Computed values

r2SCAN+rVV10 run on Ac2Br3ClF2 (P3m1) finished: net magnetic moment = 0.00 μB per atom
r2SCAN run on Na11Lu5C2P2 (P-3m1) finished: net magnetic moment = 0.00 μB per atom